## hexagonal ditantalum nitride (P3̄1m), neutral hydrogen in an interstitial position, 27-atom cell
DFT-PBEsol results
DOS within ~0.4 eV of EF: 0.397 states/eV per atom

## L12 NbRu₃, cobalt substitutional on niobium, 1 in 8
DFT-PBEsol results
DOS within ~0.4 eV of EF: 1.087 states/eV per atom
near-EF spin polarization: -0.10 %
maximum local spin moment: 0.501 Bohr magnetons

## HfZr₃O (R3̄m), chlorine substitutional on oxygen, 1 in 7
r2SCAN+D3(BJ) results
DOS within ~0.4 eV of EF: 0.723 states/eV per atom

## Ca₅MgGa₂ (Fmmm), neutral gallium on the calcium site (14-fold site), 32-atom cell
DFT-HSE06 results
DOS within ~0.4 eV of EF: 0.617 states/eV per atom

## CrPd14Te (P4/mmm)
OFR2 results
DOS within ~0.4 eV of EF: 1.272 states/eV per atom
near-EF spin polarization: 17.14 %
maximum local spin moment: 3.256 Bohr magnetons

## InAlBSb₃ (Imm2)
DFT-PBEsol results
DOS within ~0.4 eV of EF: 0.123 states/eV per atom
Voigt–Reuss–Hill shear modulus: 28.03 GPa
VRH Young's modulus: 72.60 GPa
ν_VRH: 0.295
speed of sound (longitudinal, polycrystalline): 4.238 km s⁻¹
vt (polycrystal): 2.285 km s⁻¹

## SrMgPd (Pnma)
DFT-HSE06 results
DOS within ~0.4 eV of EF: 0.379 states/eV per atom

## AlB2-type TaB2 (P6/mmm)
r2SCAN+SOC results
DOS within ~0.4 eV of EF: 0.324 states/eV per atom

## Sr₃In₇Ga₄ (P1̄)
DFT-HSE06 results
DOS within ~0.4 eV of EF: 0.300 states/eV per atom

## CaIrO3 (Cmcm), Ga substituting for Ir, 1 in 6
DFT-r2SCAN results
DOS within ~0.4 eV of EF: 0.477 states/eV per atom

## Sr₂AgCuBiAs (Cm)
DFT-PBEsol results
DOS within ~0.4 eV of EF: 0.149 states/eV per atom
energy of mixing ΔE_mix (reference states: Sr₂AgCuAs₂ and Sr₂AgCuBi₂, both in space group P6̄m2): 16.32 meV/atom

## Y₈ZnTe₄Se₃ (R3̄m), neutral zinc on the yttrium site (next to 2 Se, 3 Te and 1 Zn), 32-atom cell
DFT-r2SCAN results
DOS within ~0.4 eV of EF: 0.384 states/eV per atom

## A15 triniobium aluminide (Pm3̄n)
OFR2 results
DOS within ~0.4 eV of EF: 1.290 states/eV per atom

## Hf₅Fe₂Au (I4/mcm)
AM05 results
DOS within ~0.4 eV of EF: 0.872 states/eV per atom

## Ba₅Ca (Amm2)
r2SCAN+SOC results
DOS within ~0.4 eV of EF: 1.631 states/eV per atom

## As₃Se₂ (R3̄m), lead substitutional on arsenic (3-fold site), 1 in 21
r2SCAN+D3(BJ) results
DOS within ~0.4 eV of EF: 0.290 states/eV per atom

## Zr₃SiN (Cmcm), germanium substitutional on silicon, 1 in 6
DFT-HSE06 results
DOS within ~0.4 eV of EF: 0.359 states/eV per atom

## Ti₃AgS₆ (P3̄1c), bromine substitutional on sulfur, 1 in 24
DFT-HSE06 results
remark: doubtful: the cell isn't fully relaxed
DOS within ~0.4 eV of EF: 0.369 states/eV per atom

## Ba₃ZrTa₂O₉ (P4/mmm), chlorine substitutional on oxygen (site 2 of 4), 1 in 18
DFT-HSE06 results
DOS within ~0.4 eV of EF: 0.168 states/eV per atom

## W2Mo3N5 (P-6m2), P substituting for N (site 1 of 3), 20% P
HSE12 results
DOS within ~0.4 eV of EF: 0.420 states/eV per atom

## TaMo₂CN₂ (P6̄m2)
rev-vdW-DF2 results
DOS within ~0.4 eV of EF: 0.312 states/eV per atom

## ordered CaZn₂Ga₁.₅Al₀.₅ (C222), lead substitutional on gallium (5-fold site), 1 in 9
r2SCAN-L results
DOS within ~0.4 eV of EF: 0.321 states/eV per atom

## Hf₃AlCN (P3̄m1), boron substitutional on carbon, 1 in 8
DFT-HSE06 results
remark: doubtful: the average over energy may be far from the value at the Fermi level itself, and can even change the other way
DOS within ~0.4 eV of EF: 0.287 states/eV per atom

## WC-type niobium mononitride
DFT-r2SCAN results
DOS within ~0.4 eV of EF: 0.125 states/eV per atom